With GGA-PBEsol, we obtain for CoAlH6 [R-3, rhombohedral] a volume of 6.3 Å³ per atom.
Calculations on KNa2AlH6 [R3] with GGA-PBEsol yield a ρ_calc of 1.62 g/cm³.